DFT results

PBE0-D3(BJ)//ωB97X-D3(BJ) predicts that the gas-phase dissociative ionization e⁻ + CH2F → CHF + H⁺ + 2 e⁻ (remark: not checked against measurements) has a thermochemical threshold energy at 0 K of 17.88 eV. r2SCAN-D4//ωB97X-D3(BJ) gives e + AlH2(AsH3) → H + AlH(AsH3)+ + 2e (dissociative ionization, gas phase) (remark: not checked against measurements) a thermochemical threshold energy at 0 K of 9.40 eV. CCSD(T)//ωB97X-D3(BJ) predicts that the electron-attachment-induced fragmentation of vapor-phase C2H5F into CH3CHF⁻ and neutral H (parent molecule: fluoroethane) (remark: not checked against measurements) has a thermochemical threshold energy at 0 K of 4.12 eV. r2SCAN-D4//ωB97X-D3(BJ) gives the gas-phase dissociative electron attachment e⁻ + EtSH → C2H5⁻ + SH (parent molecule: ethanethiol) (remark: not checked against measurements) a thermochemical threshold energy at 0 K of 3.32 eV. PBE0-D3(BJ)//ωB97X-D3(BJ) predicts that the gas-phase dissociative electron attachment e⁻ + Hf(NMe2)2(OH) → Hf(NMe2)2 + OH⁻ (remark: not checked against measurements) has a thermochemical threshold energy at 0 K of 3.86 eV. B2GP-PLYP-D3(BJ)//ωB97X-D3(BJ) gives the gas-phase ion-pair formation e⁻ + Sn(nBu)Cl2 → SnCl2⁻ + nBu⁺ (rearranged) + e⁻ (remark: not checked against measurements) a thermochemical threshold energy at 0 K of 6.34 eV. B2GP-PLYP-D3(BJ)//ωB97X-D3(BJ) predicts that the gas-phase dissociative ionization e⁻ + SiMe(NH2)2 → SiMe(NH2)⁺ + NH2 + 2 e⁻ (remark: not checked against measurements) has a thermochemical threshold energy at 0 K of 10.62 eV. B2GP-PLYP-D3(BJ)//ωB97X-D3(BJ) gives the reaction WCl5(OH2)(g) + e⁻ → WCl5(g) + H2O⁺(g) + 2e⁻ (remark: not checked against measurements) a thermochemical threshold energy at 0 K of 13.09 eV. r2SCAN-D4//ωB97X-D3(BJ) predicts that the gas-phase dissociative electron attachment e⁻ + Sn(SiH3)4 → Sn(SiH3)3 + SiH3⁻ (remark: not checked against measurements) has a thermochemical threshold energy at 0 K of 1.26 eV. ωB97M-V//ωB97X-D3(BJ) predicts that the gas-phase dissociative electron attachment e⁻ + LaCl2(OMe) → LaCl2⁻ + OCH3 (remark: not checked against measurements) has a thermochemical threshold energy at 0 K of 3.75 eV. B2GP-PLYP-D3(BJ)//ωB97X-D3(BJ) gives the gas-phase dissociative electron attachment e⁻ + NbF3 → NbF2⁻ + F (remark: not checked against measurements; a ground state's spin is unsure) a thermochemical threshold energy at 0 K of 4.68 eV. ωB97M-V//ωB97X-D3(BJ) gives the gas-phase dissociative ionization e⁻ + HfF4(AsH3) → HfF3(AsH3)⁺ + F + 2 e⁻ (remark: not checked against measurements) a thermochemical threshold energy at 0 K of 13.09 eV. B2GP-PLYP-D3(BJ)//ωB97X-D3(BJ) gives the gas-phase dissociative electron attachment e⁻ + InH2(OH2) → InH2⁻ + H2O (remark: not checked against measurements) a thermochemical threshold energy at 0 K of -0.99 eV. r2SCAN-D4//ωB97X-D3(BJ) predicts that ion-pair production in the gas phase (e + SiHF2Cl → SiHFCl⁺ + F⁻ + e) (remark: not checked against measurements) has a thermochemical threshold energy at 0 K of 11.55 eV. ωB97M-V//ωB97X-D3(BJ) predicts that the gas-phase ion-pair formation e⁻ + SiPhF2 → SiF2⁻ + Ph⁺ + e⁻ (remark: not checked against measurements) has a thermochemical threshold energy at 0 K of 9.90 eV. ωB97M-V//ωB97X-D3(BJ) predicts that the gas-phase dissociative ionization e⁻ + AlH2(iBu) → AlH2⁺ + iBu + 2 e⁻ (remark: not checked against measurements) has a thermochemical threshold energy at 0 K of 10.37 eV. r2SCAN-D4//ωB97X-D3(BJ) gives the gas-phase ion-pair formation e⁻ + MoCl4(PMe3) → MoCl3(PMe3)⁺ + Cl⁻ + e⁻ (remark: not checked against measurements) a thermochemical threshold energy at 0 K of 6.31 eV. PBE0-D3(BJ)//ωB97X-D3(BJ) predicts that ion-pair production in the gas phase (e + AsClBr2 → AsBr2⁺ + Cl⁻ + e) (remark: not checked against measurements) has a thermochemical threshold energy at 0 K of 7.99 eV. B2GP-PLYP-D3(BJ)//ωB97X-D3(BJ) predicts that the gas-phase dissociative electron attachment e⁻ + MoO2Cl2(py) → MoO2Cl(py)⁻ + Cl (py: pyridine) (remark: not checked against measurements) has a thermochemical threshold energy at 0 K of 2.05 eV. B2GP-PLYP-D3(BJ)//ωB97X-D3(BJ) gives the gas-phase dissociative ionization e⁻ + SnH(OH)2 → SnH(OH) + OH⁺ + 2 e⁻ (remark: not checked against measurements) a thermochemical threshold energy at 0 K of 15.26 eV. CCSD(T)//ωB97X-D3(BJ) predicts that the gas-phase ion-pair formation e⁻ + RuMe → Ru⁺ + CH3⁻ + e⁻ (remark: not checked against measurements; an atom's spin-orbit lowering may be too small) has a thermochemical threshold energy at 0 K of 9.39 eV. r2SCAN-D4//ωB97X-D3(BJ) gives e + AlOCl2 → O + AlCl2+ + 2e (dissociative ionization, gas phase) (remark: not checked against measurements) a thermochemical threshold energy at 0 K of 12.55 eV. CCSD(T)//ωB97X-D3(BJ) gives ion-pair production in the gas phase (e + SbH2Cl → SbHCl⁺ + H⁻ + e) (remark: not checked against measurements) a thermochemical threshold energy at 0 K of 10.39 eV. B2GP-PLYP-D3(BJ)//ωB97X-D3(BJ) predicts that the gas-phase dissociative electron attachment e⁻ + Ru(CO)4(N2) → Ru(CO)4⁻ + N2 (remark: not checked against measurements) has a thermochemical threshold energy at 0 K of -1.60 eV. PBE0-D3(BJ)//ωB97X-D3(BJ) gives the electron-attachment-induced fragmentation of vapor-phase PtOBr into PtO⁻ and neutral Br (remark: not checked against measurements; a ground state's spin is unsure) a thermochemical threshold energy at 0 K of 0.82 eV. ωB97M-V//ωB97X-D3(BJ) predicts that dissociative electron ionisation of isolated Rh(SiH3) (products: Rh, SiH3⁺, 2 e⁻) (remark: not checked against measurements; a ground state's spin is unsure; an atom's spin-orbit lowering may be too small) has a thermochemical threshold energy at 0 K of 10.89 eV. PBE0-D3(BJ)//ωB97X-D3(BJ) gives the gas-phase ion-pair formation e⁻ + CoEt(CO)3 → CoEt(CO)2⁻ (rearranged) + CO⁺ + e⁻ (remark: not checked against measurements; the double hybrid and the other functionals disagree) a thermochemical threshold energy at 0 K of 14.11 eV. ωB97M-V//ωB97X-D3(BJ) gives the gas-phase dissociative ionization e⁻ + Ru(OMe) → Ru + OCH3⁺ (rearranged) + 2 e⁻ (remark: not checked against measurements; an atom's spin-orbit lowering may be too small) a thermochemical threshold energy at 0 K of 10.06 eV. PBE0-D3(BJ)//ωB97X-D3(BJ) gives ion-pair production in the gas phase (e + HfHCl2 → HfHCl⁺ + Cl⁻ + e) (remark: not checked against measurements) a thermochemical threshold energy at 0 K of 9.01 eV. r2SCAN-D4//ωB97X-D3(BJ) predicts that dissociative electron attachment to gas-phase WF5(NH2) yielding F⁻ and WF4(NH2) (remark: not checked against measurements) has a thermochemical threshold energy at 0 K of 1.45 eV. PBE0-D3(BJ)//ωB97X-D3(BJ) predicts that the gas-phase dissociative ionization e⁻ + Mo(EtCp)2H → Mo(EtCp)2⁺ + H + 2 e⁻ (remark: not checked against measurements) has a thermochemical threshold energy at 0 K of 8.17 eV. r2SCAN-D4//ωB97X-D3(BJ) predicts that the electron-attachment-induced fragmentation of vapor-phase YCl2Br into YClBr⁻ and neutral Cl (remark: not checked against measurements) has a thermochemical threshold energy at 0 K of 4.09 eV.